Within r²SCAN+rVV10//rev-vdW-DF2, the reaction MoCp(NH)* → MoCpN* + H* on Mo/N-terminated β-Mo2N(001) (remark: this method puts whole depositions too far uphill) is found to have a ΔEr (each adsorbed species calculated separately) of 0.49 eV.
N2H4 on clean RuAl(110) (intact molecule, surface coverage 1.00 nm^-2) was studied in vdW-DF2 (remark: the same calculation in r2SCAN+rVV10 missed its lab check), where its adsorption energy, defined as E(adsorbate/surface) − E(surface) − E(free adsorbate) equals -0.92 eV.
The reaction O-H* + Ti(OiPr)4 → O-Ti(OiPr)3* + iPrOH (first ligand exchange) on amorphous HfO2 surface with an OH density of 6.7 nm⁻² (1.19 nm² simulation cell) was studied in r²SCAN+rVV10 (remark: this method missed its lab check on barriers; one patch of a glass that a learned potential made), where its maximum uphill energy along the full pathway through desorption, from any state to any later one equals 1.48 eV.
(0001)-oriented wurtzite AlN between shorted (111)-oriented tungsten electrodes (single-domain film of 8 cation layers, sharp interfaces, bcc W electrodes strained to the film lattice) was studied in PBEsol with a finer k-mesh on r²SCAN+rVV10 geometries (remark: the same calculation in HSE06 missed its lab check), where its φBn at the interface where P points from the electrode into the film equals 2.30 eV, its EC − EF at the interface that the polarisation points towards equals 2.09 eV, its Schottky barrier for holes ΦBp (P away from the contact) equals 1.92 eV and its p-type SBH (polarization into the interface) equals 2.13 eV.
cubic zinc-blende AlN with 25% of the cations substituted by La (fully relaxed, single Al36La12N48 SQS) was studied in DFT (PBEsol) (remark: not checked against measurements), where its total energy difference with respect to the wurtzite phase equals 96.9 meV per formula unit.
the first transition state in the aqueous cleavage of the Si-O bond of SiF2-O in the ring SiF2O(SiH2O)3 (a cluster model of SiO2) by acid hydrolysis with H3O⁺ (3 further explicit waters, etchant at 1 mol/L, associative path; at this point: Si-O forms) was studied in ωB97M-V/SMD//B3LYP-D4, where its Wiberg index of the scissile Si–O bond to the leaving group equals 0.73, its IAO net charge q(Si) of the central atom equals 2.02 e, its IAO charge q(O) of the leaving atom equals -1.01 e and its WBI(Si–O, forming) equals 0.20.
a single Al vacancy at the Al-terminated (111) surface of C15 Al2Sc (without reconstruction, thermodynamically most stable termination) was studied in r2SCAN meta-GGA (remark: this method missed its lab check on pure metals' adatoms), where its migration energy equals 0.64 eV and its Ea of diffusion, formation energy included, stoichiometric crystal at 300 °C equals 1.63 eV.
wurtzite Al0.67Sc0.33N with B on 16.7% of the cation sites ((0001) film at 0% biaxial strain, one quasi-random Al24Sc16B8N48 cell) was studied in r2SCAN meta-GGA (remark: the same calculation in r2SCAN+rVV10 missed its lab check), where its thickness coupling coefficient kt² equals 15.7 %.